Simulation summary

We ran r²SCAN + transition-state theory with r²SCAN vibrations on Al3Ta (I4/mmm) (stoichiometric crystal, D022 structure) (remark: this method missed its lab check on diffusion in compounds; a lower path may exist) and found that its Arrhenius activation energy at 300 °C of the net-transport (not tracer) diffusivity of whole formula units (in the basal plane) is 4.32 eV, its log10 of the net-transport (not tracer) diffusivity of whole formula units in cm²/s at 100 °C (in the basal plane) is -58.4, its log10 of the net-transport (not tracer) diffusivity of whole formula units in cm²/s at 300 °C (in the basal plane) is -38.0, its log10 of the net-transport (not tracer) diffusivity of whole formula units in cm²/s at 400 °C (in the basal plane) is -32.3, its prefactor of the net-transport (not tracer) diffusivity of whole formula units (in the basal plane) is 1 cm²/s and its activation volume of the net-transport (not tracer) diffusivity of whole formula units (in the basal plane) is 1.62 atomic volumes.
We ran PBEsol + transition-state theory with r²SCAN vibrations on CoSi2 (Fm-3m, No. 225) (0.2 atomic percent excess silicon) (remark: the same calculation in r2SCAN missed its lab check on diffusion in compounds; a lower path may exist) and found that its Arrhenius activation energy at 300 °C of the net-transport (not tracer) diffusivity of whole formula units is 2.93 eV.
We ran r²SCAN + transition-state theory with r²SCAN vibrations on Al5W (P6322) (0.2 at.% excess W) (remark: this method missed its lab check on diffusion in compounds; a lower path may exist) and found that its Arrhenius activation energy at 300 °C of the net-transport (not tracer) diffusivity of whole formula units (in the basal plane) is 2.89 eV, its log10 of the net-transport (not tracer) diffusivity of whole formula units in cm²/s at 100 °C (in the basal plane) is -41.9, its log10 of the net-transport (not tracer) diffusivity of whole formula units in cm²/s at 300 °C (in the basal plane) is -28.2, its log10 of the net-transport (not tracer) diffusivity of whole formula units in cm²/s at 400 °C (in the basal plane) is -24.4, its prefactor of the net-transport (not tracer) diffusivity of whole formula units (in the basal plane) is 0.002 cm²/s and its activation volume of the net-transport (not tracer) diffusivity of whole formula units (in the basal plane) is 0.91 atomic volumes.
We ran PBEsol + transition-state theory with r²SCAN vibrations on IrSi (Pnma, No. 62) (0.2 atomic percent excess iridium) (remark: the same calculation in r2SCAN missed its lab check on diffusion in compounds; the perfect crystal would probably distort at 0 K; a lower path may exist; the crystal distorts easily, so it may depend on the cell; may not be converged with the cell's size) and found that its Arrhenius activation energy at 300 °C of the net-transport (not tracer) diffusivity of whole formula units (along a) is 2.69 eV, its log10 of the net-transport (not tracer) diffusivity of whole formula units in cm²/s at 100 °C (along a) is -41.7, its log10 of the net-transport (not tracer) diffusivity of whole formula units in cm²/s at 300 °C (along a) is -29.1 and its log10 of the net-transport (not tracer) diffusivity of whole formula units in cm²/s at 400 °C (along a) is -25.6.
When Pt2Al3 (P-3m1, No. 164) (0.2 atomic percent excess aluminum) is calculated with r²SCAN + transition-state theory with r²SCAN vibrations (remark: this method missed its lab check on diffusion in compounds; a lower path may exist), the Arrhenius activation energy at 300 °C of the net-transport (not tracer) diffusivity of whole formula units (in the basal plane) is 2.80 eV, the log10 of the net-transport (not tracer) diffusivity of whole formula units in cm²/s at 100 °C (in the basal plane) is -41.5, the log10 of the net-transport (not tracer) diffusivity of whole formula units in cm²/s at 300 °C (in the basal plane) is -28.3, the log10 of the net-transport (not tracer) diffusivity of whole formula units in cm²/s at 400 °C (in the basal plane) is -24.7, the prefactor of the net-transport (not tracer) diffusivity of whole formula units (in the basal plane) is 0.0002 cm²/s and the activation volume of the net-transport (not tracer) diffusivity of whole formula units (in the basal plane) is 0.68 atomic volumes.
When Ru2Al3 (I4/mmm, No. 139) (0.2 atomic percent excess aluminum) is calculated with r²SCAN + transition-state theory with r²SCAN vibrations (remark: this method missed its lab check on diffusion in compounds; uses lower magnetic states in which it wasn't relaxed; a lower path may exist), the Arrhenius activation energy at 300 °C of the net-transport (not tracer) diffusivity of whole formula units (in the basal plane) is 3.77 eV, the log10 of the net-transport (not tracer) diffusivity of whole formula units in cm²/s at 100 °C (in the basal plane) is -52.4, the log10 of the net-transport (not tracer) diffusivity of whole formula units in cm²/s at 300 °C (in the basal plane) is -35.2, the log10 of the net-transport (not tracer) diffusivity of whole formula units in cm²/s at 400 °C (in the basal plane) is -30.2, the prefactor of the net-transport (not tracer) diffusivity of whole formula units (in the basal plane) is 0.009 cm²/s and the activation volume of the net-transport (not tracer) diffusivity of whole formula units (in the basal plane) is 0.74 atomic volumes.
We ran PBEsol + transition-state theory with r²SCAN vibrations on LaSi2 (I41/amd) (0.2 at.% excess Si) (remark: the same calculation in r2SCAN missed its lab check on diffusion in compounds; leaves out a mechanism that could be faster; a lower path may exist) and found that its Arrhenius activation energy at 300 °C of the net-transport (not tracer) diffusivity of whole formula units (along c) is 3.50 eV, its log10 of the net-transport (not tracer) diffusivity of whole formula units in cm²/s at 100 °C (along c) is -48.6, its log10 of the net-transport (not tracer) diffusivity of whole formula units in cm²/s at 300 °C (along c) is -32.1 and its log10 of the net-transport (not tracer) diffusivity of whole formula units in cm²/s at 400 °C (along c) is -27.5.
When Al3Ti (I4/mmm) (0.2 at.% excess Ti, D022 structure) is calculated with RPBE + transition-state theory with r²SCAN vibrations (remark: the same calculation in r2SCAN missed its lab check on diffusion in compounds; a lower path may exist), the Arrhenius activation energy at 300 °C of the net-transport (not tracer) diffusivity of whole formula units (along c) is 3.23 eV, the log10 of the net-transport (not tracer) diffusivity of whole formula units in cm²/s at 100 °C (along c) is -45.3, the log10 of the net-transport (not tracer) diffusivity of whole formula units in cm²/s at 300 °C (along c) is -30.1 and the log10 of the net-transport (not tracer) diffusivity of whole formula units in cm²/s at 400 °C (along c) is -25.9.
We ran r²SCAN + transition-state theory with r²SCAN vibrations on RhSi (Pnma) (stoichiometric crystal) (remark: this method missed its lab check on diffusion in compounds; a lower path may exist) and found that its Arrhenius activation energy at 300 °C of the net-transport (not tracer) diffusivity of whole formula units (along b) is 4.21 eV, its log10 of the net-transport (not tracer) diffusivity of whole formula units in cm²/s at 100 °C (along b) is -56.1, its log10 of the net-transport (not tracer) diffusivity of whole formula units in cm²/s at 300 °C (along b) is -36.3, its log10 of the net-transport (not tracer) diffusivity of whole formula units in cm²/s at 400 °C (along b) is -30.8, its prefactor of the net-transport (not tracer) diffusivity of whole formula units (along b) is 5 cm²/s and its activation volume of the net-transport (not tracer) diffusivity of whole formula units (along b) is 0.34 atomic volumes.
We ran PBEsol + transition-state theory with r²SCAN vibrations on Pd2Al3 (P-3m1, No. 164) (0.2 atomic percent excess palladium) (remark: the same calculation in r2SCAN missed its lab check on diffusion in compounds; a lower path may exist) and found that its Arrhenius activation energy at 300 °C of the net-transport (not tracer) diffusivity of whole formula units (in the basal plane) is 2.10 eV, its log10 of the net-transport (not tracer) diffusivity of whole formula units in cm²/s at 100 °C (in the basal plane) is -30.6, its log10 of the net-transport (not tracer) diffusivity of whole formula units in cm²/s at 300 °C (in the basal plane) is -20.7 and its log10 of the net-transport (not tracer) diffusivity of whole formula units in cm²/s at 400 °C (in the basal plane) is -18.0.
When Ni2Si (Pnma) (stoichiometric crystal) is calculated with PBEsol + transition-state theory with r²SCAN vibrations (remark: the same calculation in r2SCAN missed its lab check on diffusion in compounds; a lower path may exist), the Arrhenius activation energy at 300 °C of the net-transport (not tracer) diffusivity of whole formula units (along b) is 3.06 eV, the log10 of the net-transport (not tracer) diffusivity of whole formula units in cm²/s at 100 °C (along b) is -42.7, the log10 of the net-transport (not tracer) diffusivity of whole formula units in cm²/s at 300 °C (along b) is -28.4 and the log10 of the net-transport (not tracer) diffusivity of whole formula units in cm²/s at 400 °C (along b) is -24.3.
When OsSi (Pm-3m) (0.2 at.% excess Si) is calculated with r²SCAN + transition-state theory with r²SCAN vibrations (remark: this method missed its lab check on diffusion in compounds; uses lower magnetic states in which it wasn't relaxed; a lower path may exist), the Arrhenius activation energy at 300 °C of the net-transport (not tracer) diffusivity of whole formula units is 4.11 eV, the log10 of the net-transport (not tracer) diffusivity of whole formula units in cm²/s at 100 °C is -59.6, the log10 of the net-transport (not tracer) diffusivity of whole formula units in cm²/s at 300 °C is -41.3, the log10 of the net-transport (not tracer) diffusivity of whole formula units in cm²/s at 400 °C is -35.6, the prefactor of the net-transport (not tracer) diffusivity of whole formula units is 6e-06 cm²/s and the activation volume of the net-transport (not tracer) diffusivity of whole formula units is 0.11 atomic volumes.